Crystal, Space group, Case, Functional, Remark, Result
Mg2Zn2S2SeTe, Pm, -, r2SCAN meta-GGA, -, harmonic mean of the directional hole effective masses 0.427 m_0; largest normal-mode wavenumber at the simulation cell's Brillouin-zone center 350.8 cm⁻¹; Zn4S2SeTe–Mg4S2SeTe mixing energy (Pm endmembers as reference) -2.665 meV per atom
W2Ru2GeSi7, P4mm, -, r2SCAN+D3(BJ)-ATM, -, magnetic moment 0.03 μB/atom
PtSe, R3m, (0001)-plane biaxial strain: +2%, DFT (PBEsol), -, volume 19.2 Å3/atom
Tl3PS3, R3m, -, optB88-vdW, -, harmonic mean of the directional hole effective masses 0.667 m_0
LaIr, P63/mmc, -, HSE06 hybrid DFT, -, volume 24.9 Å3/atom
RuCu3Al4, P4/mmm, -, OFR2, -, E_form -0.35 eV atom⁻¹
ZrNiCuZn, F-43m, at the lattice parameters of TiNiCuZn, HISS, "doubtful: the cells may be in different spin or electronic states, so their differences needn't come from the stated change", average DOS within approximately ±0.2 eV of the Fermi level 0.531 states/eV per atom
InGaAl3Sb5, Imm2, -, DFT (PBEsol), -, incompressibility 51 GPa
CuGa3As2Se2, P-4m2, -, DFT (PBEsol), -, volume 22.2 Å3/atom
CaMgRh2O2, Fmmm, -, DFT (PBEsol), -, E_form -1.04 eV atom⁻¹
Rb2AsOF5, I4mm, (110)-plane biaxial strain: -1%, DFT (PBEsol), -, static dielectric constant 5.6
Sr2Au, I4/mcm, -, r2SCAN meta-GGA, -, E_form -0.55 eV atom⁻¹
HfCuAl5, P4/mmm, -, r2SCAN meta-GGA, -, electron-phonon resistivity at 300 K 22.5 μΩ-cm
ZrRhCuSi2, I-4m2, -, r2SCAN meta-GGA, -, "ρab (phonon-limited, 300 K) 31.66 μΩ-cm; phonon-induced electrical resistivity in the c direction at 300 K 23.95 μΩ-cm; λ 0.379; 300 K electron mean free path 5.913 nm"
CsInBiH, P3m1, -, DFT (PBEsol), -, lowest zone-centre optic mode frequency (negative when imaginary) 52.83 cm⁻¹
CoIn4, Pm-3m, -, DFT-LDA, -, volume 23.2 Å3/atom